{"compound": "SnSi9", "space_group": "R3m", "method": "SCAN", "remark": "doubtful: so small a gap may close between the k-points", "computed bandgap energy [eV]": 0.06}